{"compound": "HfTi7N4", "space_group": "Imm2", "method": "hybrid DFT (HSE06)", "density of states within about 0.4 eV of the Fermi level [states/eV per atom]": 0.349}
{"compound": "MnSnSe4", "space_group": "C2/m", "system": "freestanding sheet, 2 layers", "method": "v2-sregTM", "density of states within about 0.2 eV of the Fermi level [states/eV per atom]": 0.241, "spin polarisation near the Fermi level [%]": 21.24, "largest spin moment on one atom [μB]": 3.082}
{"compound": "Zn4SnGeO8", "space_group": "C2/m", "system": "neutral antisite Ge on the Zn sublattice (4-fold site), 28-atom cell", "method": "DD-RSH-CAM", "calculated gap between filled and empty levels [eV]": 1.883}
{"compound": "TbAgTe2", "space_group": "P-42_1m", "system": "(100) surface, 3.5 Å film", "method": "hybrid DFT (HSE06)", "remark": "not the ground state", "net moment [μB per atom]": 1.50}
{"compound": "Ca3Cu2Zn2Sb4", "space_group": "P-3m1", "system": "neutral Cu vacancy, 44-atom cell, from the pure elements", "method": "DFT (r2SCAN)", "defect formation energy [eV]": 0.15}
{"compound": "In3Ga2Te5", "space_group": "I4/mmm", "system": "(001) surface, 15.0 Å film", "method": "DFT (PBEsol)", "surface energy [J/m²]": 0.29}
{"compound": "Rh4Ni3Sn", "space_group": "I4/mmm", "method": "DFT (r2SCAN)", "density of states within about 0.4 eV of the Fermi level [states/eV per atom]": 1.038, "spin polarisation near the Fermi level [%]": -31.34, "largest spin moment on one atom [μB]": 1.007}
{"compound": "Co4PdSe8", "space_group": "I-4m2", "system": "Al atom occupying a Co lattice site, 1 in 8", "method": "DFT (PBEsol)", "density of states within about 0.4 eV of the Fermi level [states/eV per atom]": 0.615}
{"compound": "wurtzite-derived Mg2SbN3", "space_group": "Cmc21", "system": "(110) surface, 10.2 Å film", "method": "DFT (r2SCAN)", "ionization potential [eV]": 5.62}
{"compound": "Ru2NiB2", "space_group": "P4/mbm", "system": "neutral Ru vacancy, 40-atom cell", "method": "DFT (r2SCAN)", "mean outward shift of the defect site's first shell of neighbours [Å]": -0.034, "largest shift of a host atom [Å]": 0.198}
{"compound": "BaIn", "space_group": "Cmcm", "system": "(001) surface, 11.0 Å film", "method": "DFT (LDA)", "density of states within about 0.2 eV of the Fermi level [states/eV per atom]": 0.989}
{"compound": "SrBiO3", "space_group": "R3", "system": "neutral Sr vacancy (site 1 of 2), 30-atom cell, from the pure elements", "method": "MACE-MPA-0 (machine-learned potential)", "defect formation energy [eV]": 6.63}
{"compound": "Pt8Sb", "space_group": "I4/mmm", "system": "neutral Pt vacancy (next to 10 Pt and 2 Sb), 27-atom cell", "method": "DFT (r2SCAN)", "mean outward shift of the defect site's first shell of neighbours [Å]": -0.065, "largest shift of a host atom [Å]": 0.115}
{"compound": "SrCa2MgAu4", "space_group": "R-3m", "method": "r2SCAN+D3(BJ)-ATM", "remark": "doubtful: it includes the strain energy of another functional's geometry", "energy of formation [eV per atom]": -0.72}
{"compound": "GaMgBi2", "space_group": "P4/mmm", "method": "DFT (PBEsol)", "remark": "doubtful: the cell and its end members may not have kept one structure", "energy of mixing from GaBi3 and GaMg3 in the Pm-3m structure [meV/atom]": -57.02}
{"compound": "La8As3PS4", "space_group": "R-3m", "system": "neutral antisite As on the S sublattice (site 2 of 2), 32-atom cell", "method": "DFT (r2SCAN)", "mean outward shift of the defect site's first shell of neighbours [Å]": 0.017, "largest shift of a host atom [Å]": 0.037}
{"compound": "RaCa2Sb2", "space_group": "P-3m1", "system": "(10-11) surface, 11.9 Å film", "method": "hybrid DFT (HSE06)", "calculated smallest direct gap [eV]": 2.022}
{"compound": "TlCl2Br", "space_group": "Cm", "method": "PET-OMat-S+D3(BJ) (machine-learned potential)", "remark": "without LO-TO splitting", "top optical phonon [cm⁻¹]": 230}
{"compound": "In3Ga4P6As", "space_group": "Imm2", "system": "S atom occupying a P lattice site (site 3 of 6), 1 in 12", "method": "DFT (r2SCAN)", "substitution energy [eV]": 0.56}
{"compound": "RhSn2", "space_group": "I4/mcm", "system": "As substituting for Sn, 1 in 16", "method": "MACE-MPA-0 (machine-learned potential)", "substitution energy [eV]": 0.50}
{"compound": "orthorhombic perovskite CaZrO3", "system": "Si atom occupying an O lattice site (3-fold site), 1 in 24", "method": "HISS", "calculated widest gap near the Fermi level [eV]": 2.584, "calculated gap between filled and empty levels [eV]": 1.851, "net spin moment of the cell [μB]": 2, "largest spin moment on one atom [μB]": 0.788}
{"compound": "MnFe2Ni", "space_group": "R-3m", "method": "DFT (PBEsol)", "remark": "doubtful", "bulk modulus [GPa]": 221}
{"compound": "Li2ZnSi", "space_group": "P6_3/mmc", "system": "(0001) surface, 12.2 Å film", "method": "DFT (LDA)", "remark": "doubtful: it includes the strain energy of another functional's geometry", "surface energy [J/m²]": 0.47}
{"compound": "Mg5NbO6", "space_group": "C2/m", "method": "DFT (r2SCAN)", "volume [Å³ per atom]": 9.7}
{"compound": "Nb4MoS10", "space_group": "R3m", "method": "rVV10", "density of states within about 0.4 eV of the Fermi level [states/eV per atom]": 0.599}
{"compound": "Fe2P", "space_group": "Pnma", "system": "(001) surface, 12.9 Å film", "method": "DFT (PBEsol)", "density of states within about 0.2 eV of the Fermi level [states/eV per atom]": 0.923, "spin polarisation near the Fermi level [%]": -21.89, "largest spin moment on one atom [μB]": 2.240}
{"compound": "BaZn2Sb2", "space_group": "Pnma", "method": "r2SCAN+D3(BJ)", "energy of formation [eV per atom]": -0.66}
{"compound": "Ag2Cr2O7", "space_group": "P-1", "system": "Mo substituting for Cr (site 1 of 2), 1 in 8", "method": "DFT (r2SCAN)", "mean distance from the doped site to its 4 nearest neighbours [Å]": 1.782}
{"compound": "SrMgCu10", "space_group": "Pmmm", "system": "Pd substituting for Cu (site 4 of 5), 1 in 40", "method": "DFT (r2SCAN)", "lattice constant a [Å]": 4.043, "lattice constant b [Å]": 5.008, "lattice constant c [Å]": 8.694, "mean distance from the doped site to its 11 nearest neighbours [Å]": 2.708, "change in volume per atom [%]": 0.536}
{"compound": "Au6Ag2Zn3", "space_group": "C2/m", "system": "(001) surface, 10.3 Å film", "method": "hybrid DFT (HSE06)", "work function [eV]": 4.52}
{"compound": "Sc4Ir3", "space_group": "R-3m", "method": "DFT (PBEsol)", "density of states within about 0.2 eV of the Fermi level [states/eV per atom]": 0.582, "shear modulus (Hill average) [GPa]": 54.56, "Young's modulus (Hill average) [GPa]": 144.8, "elastic constant C11 [GPa]": 213.7, "elastic constant C12 [GPa]": 104.0, "elastic constant C13 [GPa]": 106.9}
{"compound": "La6RuIr2Rh", "space_group": "R3", "method": "hybrid DFT (HSE06)", "density of states within about 0.4 eV of the Fermi level [states/eV per atom]": 0.457}